Simulation summary

According to rev-vdW-DF2, the reaction Al(CH3CH(CH2)CH3)(MeCp)* → Al(MeCp)* + CH3CH(CH2)CH3* on Al/Sc-terminated Al3Sc(111) has a Al-C distance in the transition state (breaking bond) of 2.78 Å, a magnitude of the transition state's imaginary frequency (rigid slab) of 104 cm-1, a net Bader charge on the adsorbate in the transition state of -0.77 e and a zero-point correction to the forward barrier of 0.00 eV.
At the rev-vdW-DF2 level, the reaction Al(C2H5)(Cp)* → Al(Cp)* + C2H5* on Al/Rh-terminated RhAl(110) shows a Al-C distance in the transition state (breaking bond) of 2.49 Å, a magnitude of the transition state's imaginary frequency (rigid slab) of 128 cm-1, a net Bader charge on the adsorbate in the transition state of 0.30 e and a zero-point correction to the forward barrier of -0.01 eV.
According to rev-vdW-DF2, the reaction Al(C2H5)3* → Al(C2H5)2* + C2H5* on Al-terminated θ-CuAl2(001) (remark: the saddle has no imaginary mode on a rigid slab) has a Al-C distance in the transition state (breaking bond) of 2.55 Å, a net Bader charge on the adsorbate in the transition state of -0.48 e and a zero-point correction to the forward barrier of 0.01 eV.
According to rev-vdW-DF2, the dissociation of Al(CH₃CH(CH₂)CH₃)2(Cp)* into Al(CH₃CH(CH₂)CH₃)(Cp)* and CH₃CH(CH₂)CH₃* on Al/Ir-terminated IrAl(110) has a Al-C distance in the transition state (breaking bond) of 3.64 Å, a magnitude of the transition state's imaginary frequency (rigid slab) of 41 cm-1, a net Bader charge on the adsorbate in the transition state of -0.09 e and a zero-point correction to the forward barrier of -0.05 eV.
At the rev-vdW-DF2 level, the reaction Al(C2H5)(acac)* → Al(acac)* + C2H5* on Al/Ni-terminated NiAl(110) (acac: acetylacetonate) shows a Al-C distance in the transition state (breaking bond) of 2.84 Å, a magnitude of the transition state's imaginary frequency (rigid slab) of 81 cm-1, a net Bader charge on the adsorbate in the transition state of 0.40 e and a zero-point correction to the forward barrier of -0.01 eV.
According to rev-vdW-DF2, the reaction AlCpCl* → AlCl* + (Cp)* on Al-terminated γ-TiAl(110) (remark: the saddle has no imaginary mode on a rigid slab) has a Al-C distance in the transition state (breaking bond) of 2.60 Å, a net Bader charge on the adsorbate in the transition state of -0.89 e and a zero-point correction to the forward barrier of -0.02 eV.